DFT results

HfSiO4 (I41/amd), B on Si's site next to N on O's site, charge -1, spin 1/2, about Cs symmetry, nucleus: O with 1 Si at 1.62 Å and 2 Hf at 2.11 to 2.25 Å, 2.86 Å from the atom with the most spin, mean of 2 alike
functional: PBEsol on HSE06 geometries
remark: the sign means little, as η is near 1
quadrupolar coupling constant χ of oxygen-17: -2.66 MHz

h-boron nitride, Al substitutional on B complexed with antisite B on the N sublattice (Al_B–B_N), at the measured lattice, charge -1, spin 1/2, about Cs symmetry, nucleus: N with 3 B at 1.43 to 1.47 Å, 2.51 Å from the atom with the most spin, mean of 2 alike
functional: HSE06
¹⁴N Fermi contact hyperfine constant: 10.4 MHz
¹⁴N anisotropic hyperfine constant b (A∥ = a + 2b): 1.87 MHz
CQ(¹⁴N): 0.52 MHz
asymmetry of the EFG tensor: 0.84
N↑ − N↓ in the atom's Voronoi cell: 0.035 electrons
integrated s spin density inside the atomic PAW sphere: 0.004 electrons

amorphous In-Ga-Zn-O (In:Ga:Zn = 1:3:6), 12 O atoms (those within 4 Å of the defect) at interstitial H (charge -1; as H on metal; nearest metals Zn at 1.6 Å, Zn at 1.8 Å, Ga at 2.5 Å, Zn at 3.1 Å and Zn at 3.3 Å)
functional: r2SCAN
remark: not checked against measurements; a learned potential made the glass; usually not the lowest form at this charge; without the cell's charged background, about 0.2 eV higher per unit of positive charge
average defect-induced change in the initial-state O 1s binding energy of the same atoms: -0.15 eV

CH2CCHCC on η2-CuAl(001), Al/Cu termination, axes chosen so that b < c < a
functional: r2SCAN+rVV10//rev-vdW-DF2
remark: the same calculation in rev-vdW-DF2 missed its lab check
ΔE_form (ref. CH4(g) and H2(g)): 7.61 eV

gaseous InCl3(CO), name: carbonyltrichloroindium
functional: ωB97M-V//ωB97X-D3(BJ)
indium 5s content of the orbital containing the added electron in the fragmented negative ion: 40 %
chlorine 3p content of the orbital containing the added electron in the fragmented negative ion: 32 %
indium 5p content of the orbital containing the added electron in the fragmented negative ion: 19 %
contribution from outside the free atoms' occupied shells to the added electron's orbital in the fragmented anion: 7 %
square root of the mean-square radius of the fragmented anion's excess-electron orbital: 2.1 Å

wurtzite ZnO (P63mc), Sb on Zn's site, net spin 0 μB at charge +3 and 1 μB at charge +2, in a metastable form at charge +3
functional: DD-r2SCAN
remark: one charge is never the lowest (negative U)
(3+/2+) CTL above the VBM: 1.70 eV
(3+/2+) CTL below the CBM: 1.65 eV

AlAs (110) surface, otherwise clean, reaction AsH2C(CH3)3(g) + CH3* → AsHC(CH3)3* + CH4(g) (exchange with a surface group; the molecule's H atom bonds to the surface group's C atom, and the rest of the molecule stays on the surface) at a surface Al atom, a neighbouring As bears H, 1.36 nm² cell
functional: transition-state theory on r2SCAN+rVV10
remark: not checked against measurements
log10 of the rate constant in s⁻¹ from the adsorbed state at 400 °C: 4.5
log10 of the rate constant in s⁻¹ from the adsorbed state at 550 °C: 6.0
log10 of the rate constant in s⁻¹ from the adsorbed state at 700 °C: 7.0

pristine W(110), one impact of a neutral 5 eV Cl atom, incident along the normal, on a line that passes 0.87 Å from W at the top and 0.84 Å from W 2.1 Å below the top, slab at 0 K
functional: r2SCAN+rVV10 on r2SCAN geometries
remark: not checked against measurements; a longer run might end differently; one trajectory, not a mean
lasting energy change of the relaxed slab holding the Cl and whatever left it, at rest, relative to the untouched slab and the free projectile: -4.32 eV